Calculated properties

We ran MACE-MPA-0 (machine-learned potential) on Zr2SnHfO8 in I-42m and found that its cell volume per atom is 11.7 Å3/atom.

When orthorhombic ZnGa2Te4 (zinc gallium telluride) in #40 is calculated with r2SCAN+D3(BJ), the computed energy gap is 0.55 eV. When ZnGa2Te4 (defect chalcopyrite, I-4) is measured, the band gap is 1.35 eV (298 K).